First-principles data

[r2SCAN] ordered Mg0.5Cd0.5S in P-4m2: calculated minimum direct band gap = 2.63 eV
[r2SCAN] YZr3N4(10-12) in P63/mmc: surface energy γ = 1.99 J/m²
[r2SCAN] La3Co4Si4Cl in I-4m2: modulus of rigidity (G) = 44 GPa, modulus of elasticity = 113 GPa
[PBEsol] KCu5Si3(021) in Cmcm: surface energy γ = 1.04 J/m²